Relaxed structures from a DFT study of these cases:
- a 2-atom Pd cluster on bare wurtzite ZnO(10-10)
- a single Pd adatom on bare wurtzite ZnO(10-10)
- a 3-atom Pd cluster on bare wurtzite ZnO(10-10)
- a 4-atom Pd cluster on bare wurtzite ZnO(10-10)
- a 5-atom Pd cluster on bare wurtzite ZnO(10-10)
- a 6-atom Pd cluster on bare wurtzite ZnO(10-10)

They can include metastable forms and reference structures, such as a clean host or a free molecule. Learned potentials proposed many of the starting structures, and made any amorphous part.

A slab (O64PdZn64), relaxed in r2SCAN+rVV10 with the first 64 atoms held:
129
Lattice="12.9027 0 0 0 10.3924 0 0 0 27.8" pbc="T T F"
O 1.607 1.972 2
O 4.833 1.972 2
O 8.059 1.972 2
O 11.284 1.972 2
O 1.607 7.168 2
O 4.833 7.168 2
O 8.059 7.168 2
O 11.284 7.168 2
Zn 1.607 0.163 2.344
Zn 4.833 0.163 2.344
Zn 8.059 0.163 2.344
Zn 11.284 0.163 2.344
Zn 1.607 5.359 2.344
Zn 4.833 5.359 2.344
Zn 8.059 5.359 2.344
Zn 11.284 5.359 2.344
Zn 3.22 2.578 2.815
Zn 6.446 2.578 2.815
Zn 9.671 2.578 2.815
Zn 12.897 2.578 2.815
Zn 3.22 7.774 2.815
Zn 6.446 7.774 2.815
Zn 9.671 7.774 2.815
Zn 12.897 7.774 2.815
O 3.22 4.541 2.964
O 6.446 4.541 2.964
O 9.671 4.541 2.964
O 12.897 4.541 2.964
O 3.22 9.737 2.964
O 6.446 9.737 2.964
O 9.671 9.737 2.964
O 12.897 9.737 2.964
O 3.22 1.941 4.765
O 6.446 1.941 4.765
O 9.671 1.941 4.765
O 12.897 1.941 4.765
O 3.22 7.137 4.765
O 6.446 7.137 4.765
O 9.671 7.137 4.765
O 12.897 7.137 4.765
Zn 3.22 5.179 4.878
Zn 6.446 5.179 4.878
Zn 9.671 5.179 4.878
Zn 12.897 5.179 4.878
Zn 3.22 10.376 4.878
Zn 6.446 10.376 4.878
Zn 9.671 10.376 4.878
Zn 12.897 10.376 4.878
Zn 1.607 2.556 5.675
Zn 4.833 2.556 5.675
Zn 8.059 2.556 5.675
Zn 11.284 2.556 5.675
Zn 1.607 7.752 5.675
Zn 4.833 7.752 5.675
Zn 8.059 7.752 5.675
Zn 11.284 7.752 5.675
O 1.607 4.53 5.758
O 4.833 4.53 5.758
O 8.059 4.53 5.758
O 11.284 4.53 5.758
O 1.607 9.726 5.758
O 4.833 9.726 5.758
O 8.059 9.726 5.758
O 11.284 9.726 5.758
O 8.058 1.926 7.545
O 1.607 1.931 7.563
O 4.845 1.934 7.558
O 11.273 1.933 7.557
Zn 1.607 5.148 7.644
Zn 4.825 5.152 7.641
Zn 8.058 5.16 7.635
Zn 11.292 5.152 7.64
O 1.607 7.125 7.559
O 4.83 7.129 7.561
O 8.059 7.136 7.561
O 11.287 7.13 7.561
Zn 1.607 10.35 7.646
Zn 4.838 10.356 7.639
Zn 8.059 10.352 7.64
Zn 11.278 10.355 7.64
Zn 3.229 2.567 8.445
Zn 6.468 2.601 8.448
Zn 9.649 2.602 8.445
Zn 12.888 2.567 8.445
Zn 3.217 7.781 8.438
Zn 6.443 7.757 8.448
Zn 9.674 7.757 8.448
Zn 12.9 7.781 8.439
O 6.444 4.559 8.542
O 9.673 4.56 8.541
O 3.218 4.528 8.552
O 12.899 4.528 8.552
O 3.225 9.738 8.558
O 6.451 9.717 8.559
O 9.666 9.717 8.561
O 12.891 9.738 8.558
O 6.436 1.956 10.315
O 9.682 1.957 10.31
O 0.001 7.127 10.347
O 3.213 7.127 10.347
O 3.228 1.935 10.364
O 12.889 1.934 10.364
O 6.46 7.114 10.373
O 9.657 7.113 10.373
Zn 6.378 0.02 10.457
Zn 9.736 0.021 10.46
Zn 6.479 5.115 10.505
Zn 9.639 5.114 10.504
Zn 3.218 5.161 10.497
Zn 12.898 5.161 10.498
Zn 3.225 10.364 10.514
Zn 12.89 10.364 10.514
Zn 1.607 2.746 10.971
Zn 4.848 2.768 10.977
Zn 11.27 2.767 10.977
Zn 4.832 7.914 10.975
Zn 8.059 7.912 10.993
Zn 11.286 7.914 10.975
Zn 1.607 7.951 10.972
Zn 8.06 2.574 11.303
O 8.059 4.455 11.312
O 1.607 4.556 11.317
O 4.834 4.58 11.32
O 11.282 4.579 11.32
O 4.835 9.724 11.329
O 11.28 9.723 11.33
O 1.606 9.758 11.323
O 8.056 9.767 11.276
Pd 8.086 0.645 12.888

A slab (O64PdZn64), relaxed in PBEsol with the first 64 atoms held:
129
Lattice="12.9027 0 0 0 10.3924 0 0 0 27.8" pbc="T T F"
O 1.607 1.972 2
O 4.833 1.972 2
O 8.059 1.972 2
O 11.284 1.972 2
O 1.607 7.168 2
O 4.833 7.168 2
O 8.059 7.168 2
O 11.284 7.168 2
Zn 1.607 0.163 2.344
Zn 4.833 0.163 2.344
Zn 8.059 0.163 2.344
Zn 11.284 0.163 2.344
Zn 1.607 5.359 2.344
Zn 4.833 5.359 2.344
Zn 8.059 5.359 2.344
Zn 11.284 5.359 2.344
Zn 3.22 2.578 2.815
Zn 6.446 2.578 2.815
Zn 9.671 2.578 2.815
Zn 12.897 2.578 2.815
Zn 3.22 7.774 2.815
Zn 6.446 7.774 2.815
Zn 9.671 7.774 2.815
Zn 12.897 7.774 2.815
O 3.22 4.541 2.964
O 6.446 4.541 2.964
O 9.671 4.541 2.964
O 12.897 4.541 2.964
O 3.22 9.737 2.964
O 6.446 9.737 2.964
O 9.671 9.737 2.964
O 12.897 9.737 2.964
O 3.22 1.941 4.765
O 6.446 1.941 4.765
O 9.671 1.941 4.765
O 12.897 1.941 4.765
O 3.22 7.137 4.765
O 6.446 7.137 4.765
O 9.671 7.137 4.765
O 12.897 7.137 4.765
Zn 3.22 5.179 4.878
Zn 6.446 5.179 4.878
Zn 9.671 5.179 4.878
Zn 12.897 5.179 4.878
Zn 3.22 10.376 4.878
Zn 6.446 10.376 4.878
Zn 9.671 10.376 4.878
Zn 12.897 10.376 4.878
Zn 1.607 2.556 5.675
Zn 4.833 2.556 5.675
Zn 8.059 2.556 5.675
Zn 11.284 2.556 5.675
Zn 1.607 7.752 5.675
Zn 4.833 7.752 5.675
Zn 8.059 7.752 5.675
Zn 11.284 7.752 5.675
O 1.607 4.53 5.758
O 4.833 4.53 5.758
O 8.059 4.53 5.758
O 11.284 4.53 5.758
O 1.607 9.726 5.758
O 4.833 9.726 5.758
O 8.059 9.726 5.758
O 11.284 9.726 5.758
O 8.058 1.927 7.55
O 1.607 1.931 7.567
O 4.844 1.933 7.561
O 11.274 1.933 7.56
Zn 1.607 5.146 7.648
Zn 4.826 5.151 7.646
Zn 8.058 5.159 7.64
Zn 11.292 5.151 7.645
O 1.607 7.125 7.562
O 4.831 7.13 7.566
O 8.059 7.136 7.566
O 11.286 7.13 7.566
Zn 1.607 10.349 7.65
Zn 4.838 10.354 7.644
Zn 8.059 10.351 7.645
Zn 11.278 10.354 7.645
Zn 3.217 7.78 8.447
Zn 12.9 7.78 8.447
Zn 3.229 2.567 8.453
Zn 6.467 2.601 8.456
Zn 9.651 2.602 8.454
Zn 12.888 2.567 8.453
Zn 6.443 7.758 8.459
Zn 9.674 7.758 8.46
O 3.218 4.529 8.563
O 12.899 4.529 8.563
O 6.445 4.561 8.555
O 9.672 4.562 8.554
O 3.224 9.739 8.569
O 6.451 9.72 8.573
O 9.666 9.72 8.575
O 12.892 9.739 8.57
O 6.433 1.957 10.325
O 9.686 1.958 10.322
O 3.227 1.931 10.376
O 12.891 1.931 10.377
O 0.003 7.123 10.36
O 3.212 7.123 10.36
O 6.46 7.11 10.389
O 9.658 7.11 10.39
Zn 6.371 0.021 10.477
Zn 9.744 0.023 10.481
Zn 6.479 5.111 10.524
Zn 9.639 5.111 10.524
Zn 3.217 5.159 10.515
Zn 12.9 5.159 10.515
Zn 3.224 10.363 10.531
Zn 12.893 10.363 10.531
Zn 1.607 2.759 10.966
Zn 4.844 2.782 10.972
Zn 11.274 2.782 10.972
Zn 4.83 7.926 10.971
Zn 8.059 7.915 11.001
Zn 11.288 7.926 10.971
Zn 1.607 7.965 10.967
Zn 8.06 2.576 11.313
O 8.059 4.458 11.339
O 1.607 4.562 11.346
O 4.834 4.588 11.348
O 11.284 4.587 11.348
O 8.056 9.769 11.294
O 4.831 9.728 11.358
O 11.285 9.728 11.359
O 1.607 9.765 11.352
Pd 8.08 0.639 12.881

A slab (O64PdZn64), relaxed in rev-vdW-DF2 with the first 64 atoms held:
129
Lattice="12.9027 0 0 0 10.3924 0 0 0 27.8" pbc="T T F"
O 1.607 1.972 2
O 4.833 1.972 2
O 8.059 1.972 2
O 11.284 1.972 2
O 1.607 7.168 2
O 4.833 7.168 2
O 8.059 7.168 2
O 11.284 7.168 2
Zn 1.607 0.163 2.344
Zn 4.833 0.163 2.344
Zn 8.059 0.163 2.344
Zn 11.284 0.163 2.344
Zn 1.607 5.359 2.344
Zn 4.833 5.359 2.344
Zn 8.059 5.359 2.344
Zn 11.284 5.359 2.344
Zn 3.22 2.578 2.815
Zn 6.446 2.578 2.815
Zn 9.671 2.578 2.815
Zn 12.897 2.578 2.815
Zn 3.22 7.774 2.815
Zn 6.446 7.774 2.815
Zn 9.671 7.774 2.815
Zn 12.897 7.774 2.815
O 3.22 4.541 2.964
O 6.446 4.541 2.964
O 9.671 4.541 2.964
O 12.897 4.541 2.964
O 3.22 9.737 2.964
O 6.446 9.737 2.964
O 9.671 9.737 2.964
O 12.897 9.737 2.964
O 3.22 1.941 4.765
O 6.446 1.941 4.765
O 9.671 1.941 4.765
O 12.897 1.941 4.765
O 3.22 7.137 4.765
O 6.446 7.137 4.765
O 9.671 7.137 4.765
O 12.897 7.137 4.765
Zn 3.22 5.179 4.878
Zn 6.446 5.179 4.878
Zn 9.671 5.179 4.878
Zn 12.897 5.179 4.878
Zn 3.22 10.376 4.878
Zn 6.446 10.376 4.878
Zn 9.671 10.376 4.878
Zn 12.897 10.376 4.878
Zn 1.607 2.556 5.675
Zn 4.833 2.556 5.675
Zn 8.059 2.556 5.675
Zn 11.284 2.556 5.675
Zn 1.607 7.752 5.675
Zn 4.833 7.752 5.675
Zn 8.059 7.752 5.675
Zn 11.284 7.752 5.675
O 1.607 4.53 5.758
O 4.833 4.53 5.758
O 8.059 4.53 5.758
O 11.284 4.53 5.758
O 1.607 9.726 5.758
O 4.833 9.726 5.758
O 8.059 9.726 5.758
O 11.284 9.726 5.758
O 1.607 1.933 7.589
O 4.845 1.936 7.585
O 8.058 1.93 7.572
O 11.273 1.936 7.584
O 1.607 7.128 7.584
O 4.831 7.131 7.588
O 8.059 7.136 7.586
O 11.286 7.132 7.588
Zn 1.607 5.138 7.672
Zn 4.826 5.141 7.67
Zn 8.058 5.148 7.664
Zn 11.291 5.142 7.67
Zn 1.607 10.341 7.675
Zn 4.835 10.346 7.667
Zn 8.059 10.344 7.666
Zn 11.281 10.346 7.668
Zn 3.229 2.555 8.513
Zn 6.468 2.587 8.52
Zn 9.65 2.588 8.518
Zn 12.888 2.555 8.513
Zn 6.444 7.743 8.516
Zn 9.673 7.743 8.517
Zn 3.217 7.768 8.506
Zn 12.9 7.768 8.506
O 3.218 4.531 8.622
O 12.899 4.53 8.622
O 6.445 4.561 8.614
O 9.672 4.561 8.614
O 3.225 9.74 8.629
O 6.45 9.719 8.624
O 9.666 9.719 8.625
O 12.892 9.74 8.629
O 6.442 1.953 10.407
O 9.676 1.954 10.405
O 0.001 7.122 10.435
O 3.214 7.122 10.435
Zn 6.373 0.006 10.538
Zn 9.742 0.007 10.54
O 3.228 1.93 10.453
O 12.889 1.93 10.453
O 6.462 7.112 10.464
O 9.655 7.111 10.464
Zn 3.219 5.146 10.591
Zn 6.479 5.1 10.601
Zn 9.638 5.1 10.6
Zn 12.898 5.146 10.591
Zn 3.224 10.35 10.61
Zn 12.892 10.35 10.61
Zn 1.607 2.735 11.116
Zn 4.851 2.755 11.12
Zn 11.267 2.754 11.121
Zn 1.607 7.938 11.117
Zn 4.831 7.903 11.12
Zn 8.059 7.899 11.147
Zn 11.286 7.903 11.12
O 8.057 9.775 11.415
Zn 8.059 2.564 11.456
O 8.059 4.461 11.457
O 1.607 4.558 11.461
O 4.834 4.581 11.463
O 11.283 4.58 11.464
O 4.838 9.726 11.47
O 11.278 9.726 11.471
O 1.607 9.758 11.47
Pd 8.072 0.612 13.059

A slab (O64Pd2Zn64), relaxed in r2SCAN+rVV10 with the first 64 atoms held:
130
Lattice="12.9027 0 0 0 10.3924 0 0 0 27.8" pbc="T T F"
O 1.607 1.972 2
O 4.833 1.972 2
O 8.059 1.972 2
O 11.284 1.972 2
O 1.607 7.168 2
O 4.833 7.168 2
O 8.059 7.168 2
O 11.284 7.168 2
Zn 1.607 0.163 2.344
Zn 4.833 0.163 2.344
Zn 8.059 0.163 2.344
Zn 11.284 0.163 2.344
Zn 1.607 5.359 2.344
Zn 4.833 5.359 2.344
Zn 8.059 5.359 2.344
Zn 11.284 5.359 2.344
Zn 3.22 2.578 2.815
Zn 6.446 2.578 2.815
Zn 9.671 2.578 2.815
Zn 12.897 2.578 2.815
Zn 3.22 7.774 2.815
Zn 6.446 7.774 2.815
Zn 9.671 7.774 2.815
Zn 12.897 7.774 2.815
O 3.22 4.541 2.964
O 6.446 4.541 2.964
O 9.671 4.541 2.964
O 12.897 4.541 2.964
O 3.22 9.737 2.964
O 6.446 9.737 2.964
O 9.671 9.737 2.964
O 12.897 9.737 2.964
O 3.22 1.941 4.765
O 6.446 1.941 4.765
O 9.671 1.941 4.765
O 12.897 1.941 4.765
O 3.22 7.137 4.765
O 6.446 7.137 4.765
O 9.671 7.137 4.765
O 12.897 7.137 4.765
Zn 3.22 5.179 4.878
Zn 6.446 5.179 4.878
Zn 9.671 5.179 4.878
Zn 12.897 5.179 4.878
Zn 3.22 10.376 4.878
Zn 6.446 10.376 4.878
Zn 9.671 10.376 4.878
Zn 12.897 10.376 4.878
Zn 1.607 2.556 5.675
Zn 4.833 2.556 5.675
Zn 8.059 2.556 5.675
Zn 11.284 2.556 5.675
Zn 1.607 7.752 5.675
Zn 4.833 7.752 5.675
Zn 8.059 7.752 5.675
Zn 11.284 7.752 5.675
O 1.607 4.53 5.758
O 4.833 4.53 5.758
O 8.059 4.53 5.758
O 11.284 4.53 5.758
O 1.607 9.726 5.758
O 4.833 9.726 5.758
O 8.059 9.726 5.758
O 11.284 9.726 5.758
O 8.061 1.929 7.545
O 11.282 1.929 7.545
O 1.591 1.937 7.571
O 4.849 1.937 7.571
Zn 1.612 5.145 7.643
Zn 4.828 5.146 7.643
Zn 8.045 5.157 7.634
Zn 11.298 5.157 7.634
O 1.611 7.127 7.562
O 4.829 7.127 7.562
O 8.051 7.135 7.561
O 11.292 7.135 7.561
Zn 1.605 10.359 7.641
Zn 4.835 10.359 7.641
Zn 8.062 10.359 7.632
Zn 11.281 10.359 7.632
Zn 9.671 2.632 8.428
Zn 9.671 7.727 8.45
Zn 0.001 7.762 8.447
Zn 3.22 7.785 8.439
Zn 6.44 7.761 8.447
Zn 3.22 2.56 8.45
Zn 6.48 2.583 8.479
Zn 12.863 2.583 8.479
O 6.441 4.544 8.548
O 12.901 4.544 8.547
O 9.671 4.588 8.525
O 9.671 9.693 8.545
O 3.22 4.523 8.551
O 3.22 9.744 8.566
O 6.455 9.724 8.56
O 12.888 9.724 8.56
O 9.672 1.969 10.244
O 3.22 7.127 10.347
Zn 9.672 0.045 10.384
O 3.221 1.933 10.378
O 6.464 1.948 10.37
O 12.88 1.948 10.371
O 6.454 7.111 10.367
O 9.671 7.098 10.385
O 12.889 7.111 10.367
Zn 0.04 0.005 10.46
Zn 6.399 0.005 10.459
Zn 6.477 5.112 10.506
Zn 9.671 5.068 10.5
Zn 12.866 5.112 10.506
Zn 3.22 5.157 10.491
Zn 3.22 10.362 10.526
Zn 1.593 2.758 10.978
Zn 4.849 2.759 10.978
Zn 1.606 7.92 10.977
Zn 4.834 7.92 10.977
Zn 8.061 7.887 10.993
Zn 11.282 7.886 10.993
Zn 8.118 2.603 11.303
Zn 11.226 2.605 11.302
O 8.063 4.483 11.315
O 11.279 4.484 11.315
O 1.606 4.571 11.317
O 4.833 4.572 11.317
O 1.597 9.732 11.335
O 4.842 9.731 11.334
O 8.06 9.738 11.305
O 11.282 9.736 11.305
Pd 8.359 0.687 12.926
Pd 10.978 0.687 12.924

A slab (O64Pd2Zn64, net moment 2 μB), relaxed in r2SCAN+rVV10 with the first 64 atoms held:
130
Lattice="12.9027 0 0 0 10.3924 0 0 0 27.8" pbc="T T F"
O 1.607 1.972 2
O 4.833 1.972 2
O 8.059 1.972 2
O 11.284 1.972 2
O 1.607 7.168 2
O 4.833 7.168 2
O 8.059 7.168 2
O 11.284 7.168 2
Zn 1.607 0.163 2.344
Zn 4.833 0.163 2.344
Zn 8.059 0.163 2.344
Zn 11.284 0.163 2.344
Zn 1.607 5.359 2.344
Zn 4.833 5.359 2.344
Zn 8.059 5.359 2.344
Zn 11.284 5.359 2.344
Zn 3.22 2.578 2.815
Zn 6.446 2.578 2.815
Zn 9.671 2.578 2.815
Zn 12.897 2.578 2.815
Zn 3.22 7.774 2.815
Zn 6.446 7.774 2.815
Zn 9.671 7.774 2.815
Zn 12.897 7.774 2.815
O 3.22 4.541 2.964
O 6.446 4.541 2.964
O 9.671 4.541 2.964
O 12.897 4.541 2.964
O 3.22 9.737 2.964
O 6.446 9.737 2.964
O 9.671 9.737 2.964
O 12.897 9.737 2.964
O 3.22 1.941 4.765
O 6.446 1.941 4.765
O 9.671 1.941 4.765
O 12.897 1.941 4.765
O 3.22 7.137 4.765
O 6.446 7.137 4.765
O 9.671 7.137 4.765
O 12.897 7.137 4.765
Zn 3.22 5.179 4.878
Zn 6.446 5.179 4.878
Zn 9.671 5.179 4.878
Zn 12.897 5.179 4.878
Zn 3.22 10.376 4.878
Zn 6.446 10.376 4.878
Zn 9.671 10.376 4.878
Zn 12.897 10.376 4.878
Zn 1.607 2.556 5.675
Zn 4.833 2.556 5.675
Zn 8.059 2.556 5.675
Zn 11.284 2.556 5.675
Zn 1.607 7.752 5.675
Zn 4.833 7.752 5.675
Zn 8.059 7.752 5.675
Zn 11.284 7.752 5.675
O 1.607 4.53 5.758
O 4.833 4.53 5.758
O 8.059 4.53 5.758
O 11.284 4.53 5.758
O 1.607 9.726 5.758
O 4.833 9.726 5.758
O 8.059 9.726 5.758
O 11.284 9.726 5.758
O 8.059 1.93 7.545
O 11.284 1.93 7.545
O 1.589 1.939 7.574
O 4.851 1.939 7.574
Zn 1.612 5.146 7.643
Zn 4.828 5.146 7.643
Zn 8.043 5.157 7.634
Zn 11.3 5.157 7.633
O 1.611 7.128 7.561
O 4.829 7.128 7.561
O 8.05 7.135 7.56
O 11.293 7.135 7.56
Zn 1.605 10.361 7.641
Zn 4.835 10.361 7.641
Zn 8.061 10.36 7.63
Zn 11.281 10.36 7.63
Zn 9.671 2.633 8.426
Zn 9.671 7.727 8.446
Zn 0.001 7.763 8.447
Zn 3.22 7.786 8.439
Zn 6.439 7.763 8.447
Zn 3.22 2.563 8.45
Zn 6.481 2.583 8.486
Zn 12.862 2.583 8.486
O -0.001 4.543 8.549
O 6.441 4.544 8.549
O 9.671 4.588 8.522
O 9.671 9.692 8.541
O 3.22 4.525 8.552
O 3.22 9.745 8.567
O 6.455 9.726 8.56
O 12.888 9.726 8.56
O 9.672 1.966 10.24
O 3.22 7.133 10.348
Zn 9.671 0.041 10.376
O 3.22 1.937 10.377
O 6.472 1.951 10.384
O 12.871 1.951 10.384
O 6.451 7.115 10.366
O 9.671 7.103 10.38
O 12.892 7.115 10.366
Zn 0.038 0.007 10.457
Zn 6.401 0.007 10.456
Zn 6.475 5.116 10.506
Zn 9.671 5.074 10.495
Zn 12.867 5.116 10.506
Zn 3.22 5.161 10.493
Zn 3.22 10.366 10.528
Zn 1.591 2.76 10.978
Zn 4.85 2.761 10.978
Zn 1.607 7.927 10.979
Zn 4.833 7.926 10.979
Zn 8.06 7.884 10.994
Zn 11.283 7.883 10.994
Zn 8.13 2.615 11.311
Zn 11.213 2.616 11.31
O 8.064 4.492 11.312
O 11.278 4.493 11.312
O 1.607 4.574 11.316
O 4.833 4.575 11.316
O 1.596 9.739 11.336
O 4.844 9.739 11.336
O 8.059 9.737 11.31
O 11.284 9.736 11.311
Pd 8.411 0.68 12.924
Pd 10.928 0.681 12.923

A slab (O64Pd2Zn64, net moment 2 μB), relaxed in PBEsol with the first 64 atoms held:
130
Lattice="12.9027 0 0 0 10.3924 0 0 0 27.8" pbc="T T F"
O 1.607 1.972 2
O 4.833 1.972 2
O 8.059 1.972 2
O 11.284 1.972 2
O 1.607 7.168 2
O 4.833 7.168 2
O 8.059 7.168 2
O 11.284 7.168 2
Zn 1.607 0.163 2.344
Zn 4.833 0.163 2.344
Zn 8.059 0.163 2.344
Zn 11.284 0.163 2.344
Zn 1.607 5.359 2.344
Zn 4.833 5.359 2.344
Zn 8.059 5.359 2.344
Zn 11.284 5.359 2.344
Zn 3.22 2.578 2.815
Zn 6.446 2.578 2.815
Zn 9.671 2.578 2.815
Zn 12.897 2.578 2.815
Zn 3.22 7.774 2.815
Zn 6.446 7.774 2.815
Zn 9.671 7.774 2.815
Zn 12.897 7.774 2.815
O 3.22 4.541 2.964
O 6.446 4.541 2.964
O 9.671 4.541 2.964
O 12.897 4.541 2.964
O 3.22 9.737 2.964
O 6.446 9.737 2.964
O 9.671 9.737 2.964
O 12.897 9.737 2.964
O 3.22 1.941 4.765
O 6.446 1.941 4.765
O 9.671 1.941 4.765
O 12.897 1.941 4.765
O 3.22 7.137 4.765
O 6.446 7.137 4.765
O 9.671 7.137 4.765
O 12.897 7.137 4.765
Zn 3.22 5.179 4.878
Zn 6.446 5.179 4.878
Zn 9.671 5.179 4.878
Zn 12.897 5.179 4.878
Zn 3.22 10.376 4.878
Zn 6.446 10.376 4.878
Zn 9.671 10.376 4.878
Zn 12.897 10.376 4.878
Zn 1.607 2.556 5.675
Zn 4.833 2.556 5.675
Zn 8.059 2.556 5.675
Zn 11.284 2.556 5.675
Zn 1.607 7.752 5.675
Zn 4.833 7.752 5.675
Zn 8.059 7.752 5.675
Zn 11.284 7.752 5.675
O 1.607 4.53 5.758
O 4.833 4.53 5.758
O 8.059 4.53 5.758
O 11.284 4.53 5.758
O 1.607 9.726 5.758
O 4.833 9.726 5.758
O 8.059 9.726 5.758
O 11.284 9.726 5.758
O 1.589 1.938 7.577
O 4.851 1.938 7.577
O 8.059 1.931 7.55
O 11.284 1.931 7.55
Zn 1.612 5.144 7.648
Zn 4.828 5.144 7.648
Zn 8.043 5.155 7.638
Zn 11.3 5.155 7.638
O 1.61 7.127 7.566
O 4.83 7.127 7.566
O 8.05 7.135 7.565
O 11.293 7.135 7.565
Zn 1.606 10.359 7.646
Zn 4.834 10.359 7.646
Zn 8.061 10.359 7.635
Zn 11.281 10.359 7.635
Zn 9.671 2.632 8.433
Zn 3.22 7.785 8.447
Zn 3.22 2.563 8.458
Zn 6.48 2.582 8.495
Zn 12.863 2.582 8.495
O 9.671 4.588 8.536
Zn 9.671 7.727 8.457
Zn 0.001 7.762 8.457
Zn 6.439 7.762 8.457
O 3.22 4.527 8.564
O 6.441 4.544 8.562
O 12.901 4.544 8.562
O 3.22 9.745 8.578
O 6.455 9.727 8.573
O 9.671 9.694 8.556
O 12.887 9.727 8.573
O 9.671 1.965 10.252
Zn 9.671 0.039 10.396
O 3.22 1.934 10.39
O 6.471 1.949 10.397
O 12.872 1.95 10.397
O 3.22 7.128 10.362
O 6.45 7.112 10.382
O 9.671 7.101 10.397
O 12.893 7.112 10.382
Zn 0.043 0.006 10.474
Zn 6.397 0.006 10.473
Zn 6.474 5.113 10.525
Zn 9.671 5.072 10.514
Zn 12.869 5.113 10.525
Zn 3.22 5.158 10.512
Zn 3.22 10.364 10.544
Zn 1.592 2.772 10.973
Zn 4.849 2.772 10.973
Zn 1.608 7.94 10.974
Zn 4.832 7.94 10.974
Zn 8.059 7.894 10.995
Zn 11.284 7.893 10.995
Zn 8.13 2.623 11.313
Zn 11.213 2.624 11.312
O 8.064 4.499 11.34
O 11.278 4.5 11.34
O 1.607 4.579 11.345
O 4.833 4.579 11.345
O 8.055 9.744 11.342
O 11.288 9.744 11.342
O 1.598 9.745 11.364
O 4.842 9.744 11.364
Pd 8.417 0.682 12.925
Pd 10.923 0.682 12.924

A slab (O64Pd2Zn64, net moment 2 μB), relaxed in rev-vdW-DF2 with the first 64 atoms held:
130
Lattice="12.9027 0 0 0 10.3924 0 0 0 27.8" pbc="T T F"
O 1.607 1.972 2
O 4.833 1.972 2
O 8.059 1.972 2
O 11.284 1.972 2
O 1.607 7.168 2
O 4.833 7.168 2
O 8.059 7.168 2
O 11.284 7.168 2
Zn 1.607 0.163 2.344
Zn 4.833 0.163 2.344
Zn 8.059 0.163 2.344
Zn 11.284 0.163 2.344
Zn 1.607 5.359 2.344
Zn 4.833 5.359 2.344
Zn 8.059 5.359 2.344
Zn 11.284 5.359 2.344
Zn 3.22 2.578 2.815
Zn 6.446 2.578 2.815
Zn 9.671 2.578 2.815
Zn 12.897 2.578 2.815
Zn 3.22 7.774 2.815
Zn 6.446 7.774 2.815
Zn 9.671 7.774 2.815
Zn 12.897 7.774 2.815
O 3.22 4.541 2.964
O 6.446 4.541 2.964
O 9.671 4.541 2.964
O 12.897 4.541 2.964
O 3.22 9.737 2.964
O 6.446 9.737 2.964
O 9.671 9.737 2.964
O 12.897 9.737 2.964
O 3.22 1.941 4.765
O 6.446 1.941 4.765
O 9.671 1.941 4.765
O 12.897 1.941 4.765
O 3.22 7.137 4.765
O 6.446 7.137 4.765
O 9.671 7.137 4.765
O 12.897 7.137 4.765
Zn 3.22 5.179 4.878
Zn 6.446 5.179 4.878
Zn 9.671 5.179 4.878
Zn 12.897 5.179 4.878
Zn 3.22 10.376 4.878
Zn 6.446 10.376 4.878
Zn 9.671 10.376 4.878
Zn 12.897 10.376 4.878
Zn 1.607 2.556 5.675
Zn 4.833 2.556 5.675
Zn 8.059 2.556 5.675
Zn 11.284 2.556 5.675
Zn 1.607 7.752 5.675
Zn 4.833 7.752 5.675
Zn 8.059 7.752 5.675
Zn 11.284 7.752 5.675
O 1.607 4.53 5.758
O 4.833 4.53 5.758
O 8.059 4.53 5.758
O 11.284 4.53 5.758
O 1.607 9.726 5.758
O 4.833 9.726 5.758
O 8.059 9.726 5.758
O 11.284 9.726 5.758
O 1.59 1.941 7.599
O 4.85 1.941 7.599
O 8.06 1.934 7.574
O 11.283 1.934 7.574
O 1.61 7.13 7.587
O 4.83 7.13 7.587
O 8.051 7.136 7.586
O 11.292 7.136 7.586
Zn 1.611 5.136 7.672
Zn 4.828 5.136 7.672
Zn 8.044 5.145 7.662
Zn 11.299 5.145 7.662
Zn 1.608 10.351 7.67
Zn 4.832 10.351 7.67
Zn 8.06 10.352 7.657
Zn 11.282 10.352 7.657
Zn 3.22 2.552 8.517
Zn 9.671 2.614 8.504
Zn 0 7.749 8.514
Zn 6.44 7.749 8.514
Zn 9.671 7.715 8.514
Zn 3.22 7.772 8.507
Zn 6.479 2.57 8.554
Zn 12.863 2.57 8.554
O 3.22 4.529 8.622
O 6.442 4.546 8.62
O 12.901 4.546 8.62
O 9.671 4.585 8.595
O 3.22 9.746 8.64
O 6.455 9.728 8.627
O 9.671 9.695 8.608
O 12.888 9.728 8.628
O 9.671 1.966 10.348
O 3.22 7.129 10.438
Zn 9.671 0.03 10.462
O 3.22 1.933 10.464
O 6.476 1.949 10.472
O 12.867 1.949 10.472
O 6.45 7.113 10.456
O 9.671 7.102 10.47
O 12.893 7.113 10.456
Zn 0.044 10.387 10.541
Zn 6.396 10.387 10.541
Zn 3.22 5.147 10.588
Zn 6.473 5.102 10.6
Zn 9.671 5.061 10.586
Zn 12.869 5.101 10.6
Zn 3.22 10.354 10.626
Zn 1.589 2.748 11.121
Zn 4.851 2.749 11.12
Zn 1.608 7.918 11.124
Zn 4.832 7.917 11.124
Zn 8.059 7.865 11.145
Zn 11.284 7.864 11.145
O 8.061 9.74 11.448
O 11.281 9.74 11.448
Zn 8.129 2.611 11.456
Zn 11.214 2.611 11.456
O 8.065 4.503 11.456
O 11.278 4.503 11.456
O 1.608 4.575 11.461
O 4.832 4.576 11.46
O 1.593 9.743 11.481
O 4.847 9.743 11.481
Pd 8.401 0.657 13.081
Pd 10.94 0.657 13.08
